First-principles data

trigonal CaLaSiI<sub>3</sub> (space group P-3m1, No. 164), (0001) slab
functional: r²SCAN
specific surface energy: 0.02 J/m^2

r-boron nitride
functional: r²SCAN
piezoelectric d coefficient for hydrostatic loading: 3.3 pC/N
algebraically smallest principal piezoelectric strain constant under a polar-axis field: 0.0 pC/N
maximum shear piezoelectric coefficient: 3.3 pC/N
maximum thickness-shear electromechanical coupling coefficient k²: 0.7 %

orthorhombic CaCuO<sub>2</sub> (calcium copper oxide) (space group Cmcm, No. 63)
functional: r2SCAN+U+rVV10
calculated smallest valence-to-conduction band separation at the same k-point: 1.96 eV

ReB2-type osmium diboride
functional: r²SCAN
D<sub>calc</sub>: 12.97 g/cc
decomposition energy ΔE<sub>d</sub> (compound minus competing phases): 13 meV/atom
cohesive energy per atom: 7.01 eV per atom
DOS(E<sub>F</sub>): 0.31 per eV per atom
experiment: OsB2 (orthorhombic, Pmmn): density = 12.83 g/cm³ (theoretical density from lattice)

Tl2Hg2ZnS4 (space group C2/c)
functional: r2SCAN+rVV10
incompressibility: 37 GPa

orthorhombic ScTeI (space group Pmmn, No. 59), carriers: electrons
functional: full matrix elements in PBEsol, on HSE06's bands
electron mobility μ<sub>e</sub> (full matrix elements): 24 cm2/V·s

orthorhombic Cs<sub>2</sub>BiSb (cesium bismuth antimonide) (space group P2<sub>1</sub>2<sub>1</sub>2<sub>1</sub>, No. 19)
functional: r2SCAN+rVV10
D<sub>calc</sub>: 5.17 g/cc
decomposition energy ΔE<sub>d</sub> (compound minus competing phases): 1 meV/atom
cohesive energy per atom: 2.30 eV per atom

rutile SnO2 (space group P42/mnm), temperature: 300
functional: r²SCAN
c-axis lattice thermal conductivity at 300 K from the Boltzmann transport equation with r2SCAN: 59.87 W m⁻¹ K⁻¹
experiment: thermal conductivity = 51.4 W/(m K) (tetragonal, single crystal, along c, 298 K, laser flash)

Pb (space group P63/mmc)
functional: r²SCAN
formation energy from the elements: 0.01 eV per atom

tetragonal CdSb<sub>2</sub>O<sub>4</sub> (space group P4<sub>2</sub>/mbc, No. 135), temperature: 300
functional: derived from AMSET without the carriers' screening of phonons (r2SCAN's bands fitted to HSE06's, with spin-orbit coupling), and from the phonons' Boltzmann equation (r2SCAN)
maximum p-type thermoelectric figure of merit at 900 K (κ<sub>L</sub> scaled from 300 K): 0.41

cubic NiAsTe (space group P2<sub>1</sub>3, No. 198)
functional: r²SCAN
volume per atom: 18.8 Å³ per atom

hcp cobalt metal, (10-11) slab
functional: r²SCAN
specific surface energy: 2.46 J/m^2
experiment: Co (β (HCP), P63/mmc): mean surface energy = 2.1 J/m²